First-principles data

| Compound | Space group | Theory | Largest thickness-shear coupling k² [%] | Maximum e31,f of a clamped film [C m⁻²] | (e31,f²/ε)_max [GPa] |
|---|---|---|---|---|---|
| SrCaLaSbO₆ | Pc, monoclinic | r²SCAN | 0.8 | 0.37 | 0.89 |
| Ba3(BO3)(PO4) | P63mc | r²SCAN | 0.0 | 0.13 | 0.2 |
| ZnGa2GeN4 | I-42m | r²SCAN | 1.0 | 0.38 | 1.6 |
| Y₃AlVS₇ | P6₃, hexagonal | r2SCAN and HSE06 | 1.8 | 0.40 | 1.2 |
| Na3ReO5 | P3121 | r²SCAN | 6.4 | 0.53 | 3.4 |
| MgCdTeSe | Cc, monoclinic | r2SCAN+rVV10 and r2SCAN | 2.1 | 0.22 | 0.63 |
| InAl₂Sb₃ | Cc, monoclinic | r2SCAN+rVV10 and r2SCAN | 0.2 | 0.09 | 0.1 |
| CuAu-ordered CuAlS₂ | - | r²SCAN | 0.3 | 0.12 | 0.2 |
| AlGeP | P3m1, trigonal | r²SCAN | 0.1 | 0.08 | 0.1 |
| LiBaB3S6 | Cc | r²SCAN | 0.8 | 0.15 | 0.34 |
| Y3GeO7 | C2221 | r2SCAN and HSE06 | 0.2 | 0.17 | 0.23 |
| TaN | I4₁md, tetragonal | r²SCAN | 1.1 | 0.88 | 4.5 |